Calculated properties

According to PBEsol + non-self-consistent spin-orbit coupling on rescaled r²SCAN geometries, a free-standing 0.62 nm diameter [100] nanowire of HfN in Fm-3m (12 atoms per repeat, as Hf6N6, 300 K, current along the wire) (remark: not checked against measurements) has a conductance in the ballistic limit of 5.02 G₀, a ballistic Landauer conductance per cross-sectional area G/A of 1.29 ×10¹⁵ S/m², a ratio of ballistic conductance per cross-sectional area to that of the bulk of 1.23 and a σ/σ_bulk (same constant τ) of 0.848.
At the r2SCAN level, an isolated [110] nanowire with a diameter of 0.81 nm, made of Mo₃Al in Pm3̄n (periodic Al₆Mo₁₈ cell of 24 atoms, current parallel to the wire, at 300 K) (remark: not checked against measurements; magnetic here, unlike the bulk, perhaps spuriously; functionals differ widely on its moments; its moments gain little, and may vanish with more k-points; very sensitive to the Fermi level) shows a ballistic conductance G_b with E_F shifted by -0.2 eV of 2.07 G₀, a ballistic conductance G_b with E_F shifted by -0.1 eV of 2.05 G₀, a ballistic conductance G_b with E_F shifted by +0.1 eV of 0.949 G₀ and a ballistic conductance G_b with E_F shifted by +0.2 eV of 1.76 G₀.
According to RPBE on rescaled r²SCAN geometries, an isolated [100] nanowire with a diameter of 1.08 nm, made of ScAl in Pm3̄m (periodic Al₈Sc₈ cell of 16 atoms, current parallel to the wire, at 300 K) (remark: not checked against measurements; functionals differ widely on its moments; its moments gain little, and may vanish with more k-points) has a ballistic conductance G_b with E_F shifted by -0.2 eV of 9.00 G₀, a ballistic conductance G_b with E_F shifted by -0.1 eV of 6.43 G₀, a ballistic conductance G_b with E_F shifted by +0.1 eV of 9.22 G₀ and a ballistic conductance G_b with E_F shifted by +0.2 eV of 7.77 G₀.
At the RPBE on rescaled PBEsol geometries level, an isolated [110] nanowire with a diameter of 0.99 nm, made of nickel in Fm3̄m (18 atoms per unit cell, T = 300 K, transport along the wire axis) (remark: not checked against measurements) shows a ballistic conductance G_b with E_F shifted by -0.2 eV of 15.1 G₀, a ballistic conductance G_b with E_F shifted by -0.1 eV of 15.0 G₀, a ballistic conductance G_b with E_F shifted by +0.1 eV of 14.9 G₀ and a ballistic conductance G_b with E_F shifted by +0.2 eV of 14.9 G₀.
According to PBEsol + non-self-consistent spin-orbit coupling on rescaled r²SCAN geometries, an isolated [010] nanowire with a diameter of 0.47 nm, made of palladium monosilicide in Pnma (periodic Pd₂Si₂ cell of 4 atoms, current parallel to the wire, at 300 K) (remark: not checked against measurements) has a ballistic conductance G_b with E_F shifted by -0.2 eV of 1.98 G₀, a ballistic conductance G_b with E_F shifted by -0.1 eV of 1.49 G₀, a ballistic conductance G_b with E_F shifted by +0.1 eV of 1.49 G₀ and a ballistic conductance G_b with E_F shifted by +0.2 eV of 2.92 G₀.
At the r2SCAN level, an isolated [100] nanowire with a diameter of 0.82 nm, made of platinum dialuminide in Fm3̄m (periodic Al₁₂Pt₆ cell of 18 atoms, current parallel to the wire, at 300 K) (remark: not checked against measurements) shows a conductance in the ballistic limit of 3.91 G₀, a ballistic Landauer conductance per cross-sectional area G/A of 0.581 ×10¹⁵ S/m², a ratio of ballistic conductance per cross-sectional area to that of the bulk of 0.630 and a σ/σ_bulk (same constant τ) of 0.379.
According to RPBE on rescaled r²SCAN geometries, a free-standing 0.42 nm diameter [001] nanowire of ZrSi2 in Cmcm (3 atoms per repeat, as ZrSi2, 300 K, current along the wire) (remark: not checked against measurements; another spin state competes) has a ballistic conductance G_b with E_F shifted by -0.2 eV of 1.76 G₀, a ballistic conductance G_b with E_F shifted by -0.1 eV of 1.50 G₀, a ballistic conductance G_b with E_F shifted by +0.1 eV of 1.83 G₀ and a ballistic conductance G_b with E_F shifted by +0.2 eV of 2.27 G₀.
According to r2SCAN, an isolated [0001] nanowire with a diameter of 0.84 nm, made of Ni₂Al₃ in P3̄m1 (periodic Al₁₂Ni₈ cell of 20 atoms, current parallel to the wire, at 300 K) (remark: not checked against measurements) has a conductance in the ballistic limit of 7.66 G₀, a ballistic Landauer conductance per cross-sectional area G/A of 1.07 ×10¹⁵ S/m², a ratio of ballistic conductance per cross-sectional area to that of the bulk of 2.51 and a σ/σ_bulk (same constant τ) of 1.37.
At the RPBE on rescaled r²SCAN geometries level, an isolated [010] nanowire with a diameter of 0.57 nm, made of dinickel silicide in Pnma (periodic Ni₆Si₃ cell of 9 atoms, current parallel to the wire, at 300 K) (remark: not checked against measurements; functionals differ widely on its moments) shows a ballistic conductance G_b with E_F shifted by +0.1 eV of 2.23 G₀ and a ballistic conductance G_b with E_F shifted by +0.2 eV of 2.89 G₀.
According to PBEsol + non-self-consistent spin-orbit coupling on rescaled r²SCAN geometries, an isolated [100] nanowire with a diameter of 0.59 nm, made of triniobium aluminide in Pm3̄n (periodic Al₂Nb₆ cell of 8 atoms, current parallel to the wire, at 300 K) (remark: not checked against measurements; functionals differ widely on its moments; run without spin, though it may be magnetic) has a conductance in the ballistic limit of 4.48 G₀, a ballistic Landauer conductance per cross-sectional area G/A of 1.30 ×10¹⁵ S/m², a ratio of ballistic conductance per cross-sectional area to that of the bulk of 1.44 and a σ/σ_bulk (same constant τ) of 1.85.
According to r2SCAN, an isolated [100] nanowire with a diameter of 1.86 nm, made of tantalum arsenide in I4₁md (periodic Ta₂₇As₂₇ cell of 54 atoms, current parallel to the wire, at 300 K) (remark: not checked against measurements; partly reconstructed from the ideal cut; magnetic here, unlike the bulk, perhaps spuriously) has a ballistic conductance G_b with E_F shifted by -0.2 eV of 7.50 G₀, a ballistic conductance G_b with E_F shifted by -0.1 eV of 6.56 G₀, a ballistic conductance G_b with E_F shifted by +0.1 eV of 5.61 G₀ and a ballistic conductance G_b with E_F shifted by +0.2 eV of 7.44 G₀.
At the r2SCAN level, an isolated [001] nanowire with a diameter of 0.44 nm, made of Al₃Hf in I4/mmm (D0_22, 8-atom repeat unit (Al₆Hf₂), T = 300 K, axial transport) (remark: not checked against measurements; partly reconstructed from the ideal cut; magnetic here, unlike the bulk, perhaps spuriously) shows a conductance in the ballistic limit of 1.03 G₀, a ballistic Landauer conductance per cross-sectional area G/A of 0.520 ×10¹⁵ S/m², a ratio of ballistic conductance per cross-sectional area to that of the bulk of 1.10, a σ/σ_bulk (same constant τ) of 0.898 and a majority-spin ballistic conductance fraction G_maj/(G_maj + G_min) of 49 %.